Calculations on monoclinic AgLa₂RhZn in P2₁/m, no. 11 with DFT-r2SCAN yield a number of 5d electrons per lanthanum atom in filled states of 2.2, a centre of gravity of the occupied La 5d states with respect to the Fermi energy of -2.07 eV, a number of 4f electrons per lanthanum atom in filled states of 0.2, a centre of gravity of the occupied La 4f states with respect to the Fermi energy of -1.92 eV, a number of 4d electrons per rhodium atom in filled states of 8.3 and a centre of gravity of the occupied Rh 4d states with respect to the Fermi energy of -2.68 eV. With DFT-r2SCAN, we obtain for MnRhPt2 in P4/mmm a number of 3d electrons per manganese atom in filled states of 5.5, a centre of gravity of the occupied Mn 3d states with respect to the Fermi energy of -2.91 eV, a number of 4d electrons per rhodium atom in filled states of 8.3, a centre of gravity of the occupied Rh 4d states with respect to the Fermi energy of -2.55 eV, a number of 5d electrons per platinum atom in filled states of 8.9 and a centre of gravity of the occupied Pt 5d states with respect to the Fermi energy of -3.71 eV. With r2SCAN+rVV10, we obtain for monoclinic K₂PbS₄Zn₂ in C2/m, no. 12 a number of 3p electrons per potassium atom in filled states of 6.0, a centroid of the occupied K 3p PDOS (E_VBM = 0) of -13.98 eV, a number of 6s electrons per lead atom in filled states of 2.0, a centroid of the occupied Pb 6s PDOS (E_VBM = 0) of -6.89 eV, a number of 6p electrons per lead atom in filled states of 1.6 and a number of 3d electrons per zinc atom in filled states of 10. Calculations on hexagonal CCr₅Ge₃ in P6₃/mcm, no. 193 with DFT-r2SCAN yield a number of 3d electrons per chromium atom in filled states of 5.1, a centre of gravity of the occupied Cr 3d states with respect to the Fermi energy of -2.29 eV, a number of 4s electrons per germanium atom in filled states of 1.3, a centre of gravity of the occupied Ge 4s states with respect to the Fermi energy of -9.63 eV, a number of 4p electrons per germanium atom in filled states of 3.0 and a centre of gravity of the occupied Ge 4p states with respect to the Fermi energy of -3.91 eV. Calculations on C4H12AuN in P4/nmm with r2SCAN+rVV10 yield a number of 2p electrons per carbon atom in filled states of 3.1 and a centroid of the occupied C 2p PDOS (E_VBM = 0) of -6.42 eV. Calculations on monoclinic AlO₄W in C2/m, no. 12 with r2SCAN+U yield a number of 3p electrons per aluminum atom in filled states of 0.6, a centroid of the occupied Al 3p PDOS (E_VBM = 0) of -5.25 eV, a number of 5d electrons per tungsten atom in filled states of 3.3, a centroid of the occupied W 5d PDOS (E_VBM = 0) of -4.23 eV, a number of 2p electrons per oxygen atom in filled states of 5.0 and a centroid of the occupied O 2p PDOS (E_VBM = 0) of -3.82 eV. With DFT-r2SCAN, we obtain for orthorhombic Ga₄NiRhSr₂ in Amm2, no. 38 a number of 4p electrons per gallium atom in filled states of 2.4 and a centre of gravity of the occupied Ga 4p states with respect to the Fermi energy of -2.73 eV. Calculations on C23H29O4P in P1 with r2SCAN+rVV10 yield a number of 2p electrons per carbon atom in filled states of 2.9, a centroid of the occupied C 2p PDOS (E_VBM = 0) of -3.89 eV, a number of 1s electrons per hydrogen atom in filled states of 0.7, a centroid of the occupied H 1s PDOS (E_VBM = 0) of -4.72 eV, a number of 3p electrons per phosphorus atom in filled states of 1.6 and a centroid of the occupied P 3p PDOS (E_VBM = 0) of -5.00 eV. With DFT-r2SCAN, we obtain for GdYb3V4O16 in C222 a number of 5d electrons per gadolinium atom in filled states of 1.1, a centroid of the occupied Gd 5d PDOS (E_VBM = 0) of -2.81 eV, a number of 4f electrons per gadolinium atom in filled states of 7.1, a centroid of the occupied Gd 4f PDOS (E_VBM = 0) of -1.98 eV, a number of 5d electrons per ytterbium atom in filled states of 1.1 and a centroid of the occupied Yb 5d PDOS (E_VBM = 0) of -2.91 eV. With r2SCAN+rVV10, we obtain for triclinic C₁₀H₁₀MnN₈O₆ in P1̄, no. 2 a number of 3d electrons per manganese atom in filled states of 5.2, a centroid of the occupied Mn 3d PDOS (E_VBM = 0) of -1.71 eV, a number of 2p electrons per carbon atom in filled states of 2.0, a centroid of the occupied C 2p PDOS (E_VBM = 0) of -6.34 eV, a number of 2p electrons per oxygen atom in filled states of 4.8 and a centroid of the occupied O 2p PDOS (E_VBM = 0) of -4.95 eV. With DFT-r2SCAN, we obtain for V2Mo6Al in C2/m a number of 3d electrons per vanadium atom in filled states of 3.8, a centre of gravity of the occupied V 3d states with respect to the Fermi energy of -1.62 eV, a number of 4d electrons per molybdenum atom in filled states of 5.3, a centre of gravity of the occupied Mo 4d states with respect to the Fermi energy of -2.53 eV, a number of 3p electrons per aluminum atom in filled states of 2.3 and a centre of gravity of the occupied Al 3p states with respect to the Fermi energy of -3.05 eV. With DFT-r2SCAN, we obtain for cubic AlHfMoNb in F4̄3m, no. 216 a number of 3p electrons per aluminum atom in filled states of 2.3 and a centre of gravity of the occupied Al 3p states with respect to the Fermi energy of -2.73 eV.